- β-Si₃N₄(0001) with NH₂ and NH coverages of 6.0 and 6.0 nm⁻², band of the C-H stretch of CH3 bonded to N (mixed with the symmetric C-H stretch of CH3 bonded to N; the 3rd highest in wavenumber of 3 such; 2 modes per cell) at the reacting site after the step N-H* + Hf(NMe2)4 → N-Hf(NMe2)3* + HNMe2, supercell cross-section 1.5 nm²: r²SCAN+rVV10 (remark: not checked against measurements; the product may have lower forms) infrared intensity (per cell, field normal to the surface) 7.2 km/mol
- the gas-phase ion-pair formation e⁻ + CuCl(NH2) → Cu(NH2)⁺ + Cl⁻ + e⁻: PBE0-D3(BJ)//ωB97X-D3(BJ) (remark: not checked against measurements; the double hybrid and the other functionals disagree) thermochemical threshold energy at 0 K 7.98 eV
- Ti₂CN (I4₁/amd), copper diffusing by the vacancy mechanism, alloy with ordered site occupancy, diffusing atom at a Ti lattice site, forming a pair with a missing Ti atom: optB86b-vdW on r²SCAN geometries (remark: not checked against measurements; activation energies built on it missed their lab check) migration barrier (in all three dimensions) 3.41 eV, top of the highest hop in which the guest moves (above the lowest guest-vacancy pair) 0.75 eV
- TiN (100), bare, MoO2Cl2 adsorbed on a full inhibitor layer of aniline (bound by aniline → C6H6N* + ½ H2; 4.5 per nm²), in-plane cell area 1.78 nm², pressure of the gas 10 Pa: transition-state theory on rev-vdW-DF2//r²SCAN+rVV10 (remark: not checked against measurements; it binds more strongly between the inhibitors; its electronic state is in doubt; with estimated vibrations) log10 of the equilibrium fractional coverage by the intact molecule, ignoring reactions (400 °C) -10.7
- Si dangling bond with two Ge back bonds and one Si back bond near the interface between a HfO₂/SiO₂ stack and Si₀.₇₅Ge₀.₂₅(001) strained to the Si lattice constant, 0.6 Å into the Si0.75Ge0.25 from interface 4, the lower (001) face of Si0.75Ge0.25 against SiO2, total charge 0, reaction: Si-H + HF → Si-F + H2: HISS (remark: one path at one site in one model; the products have a lower arrangement; not checked against measurements) reverse barrier 2.06 eV, reaction energy (final less initial state) -0.19 eV
- gaseous FeCp(NH2)⁺, quartet, cation of: amido(cyclopentadienyl)iron: PBE0-D3(BJ)//ωB97X-D3(BJ) (remark: a structure keeps a stray imaginary mode) electronic energy of the doublet relative to the quartet 0.48 eV, electronic energy of the sextet relative to the quartet 0.23 eV
- Rb–Cs pair (neutral atoms, isolated), lowest electronic state obtained, classical binary collision, repulsive part of the potential only, energy in the centre-of-mass frame: scalar-relativistic Hartree-Fock (remark: not checked against measurements) momentum-transfer cross section (at 100 eV) 6.43 Å², momentum-transfer cross section (at 300 eV) 3.71 Å², momentum-transfer cross section (at 1000 eV) 1.91 Å², momentum-transfer cross section (at 3000 eV) 1.00 Å²
- formation of NH₂* and OH* from NH₃* and O* on Si-terminated MoSi₂(10-11) (hexagonal phase): optB88-vdW//rev-vdW-DF2 (remark: the same calculation in rev-vdW-DF2 missed its lab check; a lower minimum lies just before the saddle; the top lies below the separated reactants or products) activation barrier from the separately adsorbed reactants -0.02 eV
- Ru₂Al₃ (I4/mmm), ideal stoichiometry: RPBE + transition-state theory with r²SCAN vibrations (remark: the same calculation in r2SCAN missed its lab check on diffusion in compounds; a lower path may exist; uses lower magnetic states in which it wasn't relaxed) Arrhenius activation energy at 300 °C of the net-transport (not tracer) diffusivity of Al (along c) 3.84 eV, log10 of the net-transport (not tracer) diffusivity of Al in cm²/s at 100 °C (along c) -52.2, log10 of the net-transport (not tracer) diffusivity of Al in cm²/s at 300 °C (along c) -34.1, log10 of the net-transport (not tracer) diffusivity of Al in cm²/s at 400 °C (along c) -29.1
- isolated system of two neutral potassium atoms, collision: head-on, energy: CM frame, electronic state: lowest found: scalar-relativistic CCSD(T) (remark: not checked against measurements) distance of closest approach (at 1 eV) 2.414 Å, distance of closest approach (at 3 eV) 2.082 Å, distance of closest approach (at 10 eV) 1.716 Å, distance of closest approach (at 30 eV) 1.374 Å, distance of closest approach (at 100 eV) 0.994 Å, distance of closest approach (at 300 eV) 0.729 Å
- c-elemental silicon, Taᵢ defect, charge 0, spin 1/2, about C3v symmetry, nucleus: Si with 4 Si at 2.36 Å, 5.93 Å from the atom with the most spin, mean of 3 alike: r²SCAN on HSE06 geometries (remark: sensitive to the k-mesh; the isotropic part lacks core polarization) isotropic ²⁹Si hyperfine coupling a -12.9 MHz, axial ²⁹Si hyperfine coupling b (A∥ = a + 2b) -0.85 MHz
- amorphous SiO2 with 4.1 OH per nm², reaction [C2H3O2]* + Ru(dmbd)(CO)3 → [C2H3O2]Ru(dmbd)(CO)2* + CO (Ru(dmbd)(CO)3 = tricarbonyl(2,3-dimethylbutadiene)ruthenium) at a full inhibitor layer of acetic acid (bound by AcOH + OH* → C2H3O2* + H2O; 3.4 per nm²), less one molecule per cell,, 1.45 nm² cell: ωB97M-V//r²SCAN+rVV10 (remark: not checked against measurements; an unconfirmed saddle; one patch of a glass that a learned potential made; the slab has a lower form) transition-state energy (relative to the separated reactants) 0.98 eV, activation barrier (from the adsorbed state) 1.75 eV
- magnesium-doped Hf₀.₅Zr₀.₅O₂ in the polar Pca2_1 phase, Mg on 3.12% of cation sites with compensating V_O on 1.56% of O sites, film orientation (001), biaxial strain +2%, one Zr₁₆Hf₁₅MgO₆₃ SQS, switching path: uniform, polar ↔ spacer layer swap: HSE06 on r²SCAN+rVV10 geometries (remark: not checked against measurements; the path passes a structure below both polar states; may be too low, as this method's own top may lie elsewhere) switching barrier 10.5 meV per formula unit
- gaseous SeCl(NCO), name: chloro(isocyanato)selenium: ωB97M-V//ωB97X-D3(BJ) change in the cation's energy on relaxing from the neutral's geometry -0.20 eV, change in the anion's energy on relaxing from the neutral's geometry -1.57 eV
- gas-phase ion-pair formation e⁻ + As(tBu)Cl2 → AsCl2⁻ + tBu⁺ + e⁻: B2GP-PLYP-D3(BJ)//ωB97X-D3(BJ) (remark: not checked against measurements; a ground state's spin is unsure) thermochemical threshold energy at 0 K 7.50 eV
- gas-phase dissociative ionization e⁻ + SiCl2(NCMe) → SiCl(NCMe) + Cl⁺ + 2 e⁻, NCMe: acetonitrile: B2GP-PLYP-D3(BJ)//ωB97X-D3(BJ) (remark: not checked against measurements) thermochemical threshold energy at 0 K 17.00 eV
- surface reaction RuO₃(OH)_ads → RuO₃_ads + OH_ads over Ru(10-15): optB88-vdW//rev-vdW-DF2 (remark: this method puts whole depositions too far uphill) reaction energy (each species adsorbed separately) -0.64 eV
- reaction MoCp2Cl2* + O* → Mo(cyclo[CCHCHCHCH])CpCl2* + OH* on Mo(110): optB88-vdW//rev-vdW-DF2 (remark: this method puts whole depositions too far uphill) reaction energy (each species adsorbed separately) -2.60 eV
- gas-phase dissociative electron attachment e⁻ + PdCl2(PMe3) → PdCl(PMe3)⁻ + Cl: r²SCAN-D4//ωB97X-D3(BJ) (remark: not checked against measurements) thermochemical threshold energy at 0 K 1.21 eV
- a single Pt adatom on monolayer MoS2: transition-state theory on rev-vdW-DF2 with r²SCAN+rVV10's prefactor (remark: the same calculation in r2SCAN+rVV10 missed its lab check on barriers) rate per path of hopping in the easiest direction (25 °C) 430 s⁻¹, rate per path of hopping in the easiest direction (100 °C) 43000 s⁻¹, rate per path of hopping in the easiest direction (250 °C) 8.1e+06 s⁻¹, rate per path of hopping in the easiest direction (400 °C) 1.5e+08 s⁻¹
- In on Ta's site in amorphous Ta2N, mean over sites: RPBE on r²SCAN geometries (remark: not checked against measurements; a learned potential made the glass; only 1 site gave a value; sites were chosen for an easy hop of the host's atom) binding energy to a neighbouring Ta vacancy (positive if they attract) 0.98 eV
- titanium disilicide (TiSi₂) (Fddd), (111) face, outer planes as cut: Si/Ti/Ti/Si at depths of 0.0/0.3/1.3/1.6 Å, axes: 4.8 × 8.3 × 8.5 Å: r²SCAN+rVV10//rev-vdW-DF2 (remark: not checked against measurements) work function 4.18 eV [expt.: TiSi2 (Fddd): work function = 3.95 eV]
- 4H-SiC (P63mc) at a substitutional N doping level of 7.6×10²⁰/cm³ (1.56% of Si lattice sites), uncharged dopants in a regular array, each on a quasi-cubic site next to 4 carbon atoms, r2SCAN lattice as before doping, mirror-only site symmetry, SOC ignored: TASK on r²SCAN geometries (remark: not checked against measurements; another form is close in energy, and other methods may prefer it) share of the conduction band edge on N 1.9 %, spin splitting of the conduction band edge (minority minus majority) 0.020 eV
- gas-phase reaction InH2(NiPr2) → InH + HNiPr2: transition-state theory on CCSD(T)//PBE0-D3(BJ) (remark: not checked against measurements) log10 of the high-pressure rate constant in s⁻¹ (200 °C) -7.9, log10 of the high-pressure rate constant in s⁻¹ (300 °C) -4.2, log10 of the high-pressure rate constant in s⁻¹ (400 °C) -1.6
- HfO₂ in the tetragonal P42/nmc structure with Er replacing 12.5% of the cations, charge-balanced by vacancies on 3.12% of the O sites, fully relaxed, single Hf₂₈Er₄O₆₂ SQS: DFT-HSE06 (remark: the same calculation in r2SCAN+rVV10 missed its lab check; the tetragonal cell is distorted, and is tetragonal only on average) mean static permittivity (at fixed strain) 28.1, lowest principal static permittivity (at fixed strain) 25.8, middle principal static permittivity (at fixed strain) 28.6, highest principal static permittivity (at fixed strain) 30.0
- O at an interstitial site in amorphous In-Ga-Zn oxide (In:Ga:Zn = 2:1:3 at. ratio), at a site where it rests at charge 0 as a peroxide ion, with O bonded to Ga at 1.91 Å, In at 2.38 Å, and O bonded to Zn at 2.01 Å, Zn at 2.02 Å, Zn at 2.15 Å: DFT-r2SCAN (remark: a learned potential made the glass; not checked against measurements, and a related check on crystals missed; a single hole may be bound too weakly; one site in one model; includes a lasting rearrangement of the glass) transition level below conduction band (0/-1) 0.54 eV, transition level below conduction band (-1/-2) 0.73 eV, transition level above valence band (0/-1) 0.46 eV, transition level above valence band (-1/-2) 0.28 eV
- gas-phase dissociation Ru(MeCp)(dmpd) → Ru(dmpd) + MeCp, dmpd: 2,4-dimethylpentadienyl: ωB97M-V//ωB97X-D3(BJ) (remark: not checked against measurements) bond dissociation energy at 0 K 5.34 eV
- Ge (Fd-3m) doped with 0.781 at.% substitutional P (3.4×10²⁰ cm⁻³), neutral dopants in a periodic supercell, undoped r2SCAN lattice parameters, without SOC, CBM taken at L: TASK on r²SCAN geometries (remark: the same calculation in HSE06 missed its lab check; the band edge that is followed isn't the host's outermost in this method) computed change in the band gap (undoped host with as many electrons in jellium) -0.006 eV
- gaseous C5Me5, name: pentamethylcyclopentadienyl radical: r²SCAN-D4//ωB97X-D3(BJ) adiabatic ionization energy 6.61 eV
- gas-phase reaction Ge(SH)4 → Ge(SH)3 + SH: a collision-limit estimate on r²SCAN-D4//PBE0-D3(BJ) (remark: not checked against measurements) log10 of an upper bound on the high-pressure rate constant in s⁻¹ (200 °C) -13.3, log10 of an upper bound on the high-pressure rate constant in s⁻¹ (300 °C) -7.8, log10 of an upper bound on the high-pressure rate constant in s⁻¹ (400 °C) -4.0
- amorphous 1:2:1 indium-gallium-zinc oxide, Zn atom (neighbours O at 1.92, 1.93, 1.94 and 1.99 Å; nearest metal Ga at 3.01 Å; 4.82 Å from the defect) at an O vacancy (charge +1; the missing O was bonded to 2 Ga and 1 Zn; nearest metals Zn at 1.8 Å, Ga at 1.9 Å, Ga at 2.3 Å, Ga at 2.9 Å and Ga at 3.6 Å): HSE06 on r²SCAN geometries (remark: not checked against measurements; a learned potential made the glass; the isotropic part lacks core polarization; this form is never the stable one in HSE06) isotropic ⁶⁷Zn hyperfine coupling 10.8 MHz, principal ⁶⁷Zn hyperfine value (smallest in size) 9.8 MHz, principal ⁶⁷Zn hyperfine value (middle in size) 10.2 MHz, principal ⁶⁷Zn hyperfine value (largest in size) 12.3 MHz
- sinoite (disilicon dinitride oxide), Hᵢ–Hᵢ center, ground-state configuration in each charge state: DFT-HSE06 (remark: the pair may not be bound; not checked against measurements) lowest principal value of the elastic dipole (positive if it expands the crystal) (charge +2, Fermi level at the valence band top) -5.0 eV, middle principal value of the elastic dipole (positive if it expands the crystal) (charge +2, Fermi level at the valence band top) -4.9 eV, highest principal value of the elastic dipole (positive if it expands the crystal) (charge +2, Fermi level at the valence band top) -3.1 eV